Simulation summary

- CuCo2CrO4 (space group C2/m), +1.6% biaxial strain in the (001) plane: PBEsol volume 10.1 Å³/atom